Ti₃Te [Cmcm] / DFT (LDA) / theoretical bandgap 0.00 eV
In₃Ga₃P₄As₂ [C222], 2 + 2 superlattice / evGW@r²SCAN / theoretical bandgap 1.50 eV
Ta₂Ni₃ [P4/nmm] / DFT-r2SCAN / theoretical bandgap 0.00 eV
LaCuHgAu [C2/m], 2 + 2 superlattice / DFT-PBEsol / ΔEf -0.40 eV/atom
RbO [Cmce] / HSE06+BSE / binding energy of the first direct exciton 2.281 eV
Nb2Co2In [P4/mbm] / DFT-r2SCAN / ΔEf -0.08 eV/atom
HfTiWAl2Ga [P2/m], 2 + 2 superlattice / DFT-r2SCAN / volumetric mass density 8.878 g/cc / mean nearest-neighbour distance 2.724 angstrom / lattice parameter along the a axis 5.242 angstrom / cell length b 5.186 angstrom / unit-cell parameter c 7.348 angstrom / cell angle beta (conventional cell) 91.34 deg
ordered AlSb₀.₅As₀.₅ [Cmmm], 3 + 3 superlattice / EV93 / median photon energy of the optical transitions 4.112 eV
InB₂ [P6/mmm] / DFT (LDA) / mean density of states in a window of roughly ±0.4 eV centred on EF 0.266 states/eV per atom / Voigt–Reuss–Hill shear modulus 57.36 GPa / Young's modulus (Voigt–Reuss–Hill average) 149.8 GPa / C11 355.6 GPa / C12 83.76 GPa / C13 82.48 GPa
ordered Ti₃Ta₀.₅Nb₀.₅ [P2₁/m], 2 + 2 superlattice / PET-OMAD-S (machine-learned potential) (remark: doubtful: it relaxed to a cell whose proportions differ from the given one's by over 8%) / ΔEf 0.05 eV/atom
Na4SiGeO6 [Cm], 1 + 1 superlattice / DFT (LDA) / ΔEf -2.34 eV/atom
Mg₂SnGeO₆ [C2/m], 1 + 1 superlattice / MS0 / ΔEf -2.15 eV/atom
body-centered cubic Ta / MS-B86bl / mean density of states in a window of roughly ±0.4 eV centred on EF 1.317 states/eV per atom
Y2SeSF2 [P2/c], 2 + 2 superlattice / DFT-r2SCAN / ΔEf -3.23 eV/atom
Ir₄In₃Pb₃ [P2/c], 2 + 2 superlattice / OFR2 / mean density of states in a window of roughly ±0.4 eV centred on EF 0.460 states/eV per atom
KRbBr₂F₂ [Cmmm], 1 + 1 superlattice / PET-MAD-S 1.6+D3(BJ) (machine-learned potential) / ΔEf -2.11 eV/atom
Mn₂Cu₅Ni₅ [Pmc2₁], 2 + 2 superlattice / HISS / net spin moment 1.07 μB per atom
CaPd₂GeSi [P4/nmm] / optB86b-vdW (remark: doubtful: it includes the strain energy of another functional's geometry) / ΔEf -0.74 eV/atom
MnCoN₂ [P4̄m2], 4 + 4 superlattice / vdW-DF3-opt2 / mean density of states in a window of roughly ±0.4 eV centred on EF 0.781 states/eV per atom
Ba8PbGeP2 [P4/mmm], 1 + 1 superlattice / DFT-HSE06 / V/N 42.0 Å³ per atom
MgAlB4 [P6/mmm], 1 + 1 superlattice / DFT-PBEsol / mean density of states in a window of roughly ±0.4 eV centred on EF 0.117 states/eV per atom
Bi2TaVO8 [I-4m2], 1 + 1 superlattice / DFT-HSE06 / theoretical bandgap 4.08 eV
CsKNbVN₄ [Pmm2], 2 + 2 superlattice / DFT-r2SCAN (remark: doubtful) / hole conductivity effective mass (directional harmonic mean) 0.376 m₀
V₂Cr₂GaSnC₂ [P3̄m1], 2 + 2 superlattice / DFT-PBEsol / net spin moment 0.06 μB per atom
VCrB₂ [Amm2], 1 + 1 superlattice / DFT-r2SCAN / V/N 8.6 Å³ per atom
Ta₂MoFe [P4/mmm] / TM (remark: doubtful: it includes the strain energy of another functional's geometry) / ΔEf -0.14 eV/atom
Ta₄FeP [P4/mcc] / optB86b-vdW / theoretical bandgap 0.00 eV
Sr₂Ca₂NiCo₃ [Pmm2], 1 + 1 superlattice / MACE-MPA-0 (machine-learned potential) / B0 36 GPa
SnAt₂, 2D form, two layers, parallel, At over Sn / LDA+SOC / ionization potential (IP) 5.06 eV
Ca2Sn4Se3S3 [P2/c], 2 + 2 superlattice / DFT-PBEsol (remark: doubtful: the gap is so narrow that the bands may be inverted) / CBM effective mass 0.16 m₀
BaSrRuNbO6 [R-3m], 2 + 2 superlattice / SevenNet-l3i5 (machine-learned potential) / ΔEf -2.35 eV/atom
Hf₃Zr₃MnInBi [P3], 2 + 2 superlattice / MACE-MPA-0 (machine-learned potential) / Voigt–Reuss–Hill shear modulus 43.19 GPa / Young's modulus (Voigt–Reuss–Hill average) 113.2 GPa / Poisson's ratio (Hill) 0.311 / polycrystalline P-wave velocity 3.951 km/s / isotropic aggregate VS 2.071 km/s / Debye characteristic temperature from elastic data 247.0 K